DFT-r2SCAN gives tetragonal AuGa$_{4}$Rh$_{5}$ in P4/mmm, No. 123 a N(E$_{F}$) of 0.29 per eV per atom. DFT-r2SCAN predicts that Sc2RhPtAl4 in Amm2 has a N(E$_{F}$) of 0.54 per eV per atom. DFT-r2SCAN predicts that orthorhombic Ba$_{3}$In$_{4}$Sn$_{4}$ in Immm, No. 71 has a N(E$_{F}$) of 0.34 per eV per atom. DFT-r2SCAN gives rhombohedral Mg$_{9}$Sn$_{5}$ in R-3, No. 148 a N(E$_{F}$) of 0.005 per eV per atom. DFT-r2SCAN predicts that tetragonal Mn$_{3}$NTa$_{3}$ in I4$_{1}$md, No. 109 has a N(E$_{F}$) of 0.41 per eV per atom. DFT-r2SCAN gives tetragonal Nb$_{14}$VW in P4/mmm, No. 123 a N(E$_{F}$) of 1.14 per eV per atom. DFT-r2SCAN gives orthorhombic Au$_{6}$Pd$_{5}$Pt in Immm, No. 71 a N(E$_{F}$) of 0.48 per eV per atom. DFT-r2SCAN gives monoclinic BiPdPt in C2/m, No. 12 a N(E$_{F}$) of 0.45 per eV per atom. DFT-r2SCAN predicts that orthorhombic AuCaO$_{6}$Pt$_{2}$ in Cmmm, No. 65 has a N(E$_{F}$) of 0.23 per eV per atom. DFT-r2SCAN gives Ta4Cr3 in P6/mmm a N(E$_{F}$) of 0.71 per eV per atom. r2SCAN+rVV10 gives monoclinic Bi$_{2}$In$_{5}$ in C2/m, No. 12 a N(E$_{F}$) of 0.49 per eV per atom. r2SCAN+rVV10 gives rhombohedral AcHI in R-3m, No. 166 a N(E$_{F}$) of 0.13 per eV per atom. DFT-r2SCAN predicts that CoRhPd2As2 in P-4m2 has a N(E$_{F}$) of 0.16 per eV per atom. DFT-r2SCAN gives ScTaNb4 in P-1 a N(E$_{F}$) of 1.19 per eV per atom. DFT-r2SCAN predicts that rhombohedral Ag$_{2}$Al$_{7}$La$_{2}$Y in R-3m, No. 166 has a N(E$_{F}$) of 0.33 per eV per atom. DFT-r2SCAN gives tetragonal Ga$_{7}$PdY$_{2}$ in P4mm, No. 99 a N(E$_{F}$) of 0.22 per eV per atom. DFT-r2SCAN predicts that Cs3ZnSn4 in Pmmn has a N(E$_{F}$) of 0.33 per eV per atom. DFT-r2SCAN gives SrLaPt2As2 in P-3m1 a N(E$_{F}$) of 0.20 per eV per atom. DFT-r2SCAN predicts that monoclinic Cu$_{2}$In$_{2}$Sr in C2/m, No. 12 has a N(E$_{F}$) of 0.54 per eV per atom. DFT-r2SCAN predicts that orthorhombic LaNi$_{8}$P$_{5}$ in Pmmn, No. 59 has a N(E$_{F}$) of 0.55 per eV per atom. DFT-r2SCAN gives Ba2Pd6InP in R-3m a N(E$_{F}$) of 0.13 per eV per atom. DFT-r2SCAN predicts that tetragonal Mg$_{5}$PdRh$_{4}$ in P4/mmm, No. 123 has a N(E$_{F}$) of 0.39 per eV per atom. DFT-r2SCAN gives cubic Co$_{7}$Ga in Fm-3m, No. 225 a N(E$_{F}$) of 0.78 per eV per atom. DFT-r2SCAN predicts that orthorhombic Ga$_{2}$HfRh in Cmcm, No. 63 has a N(E$_{F}$) of 0.39 per eV per atom.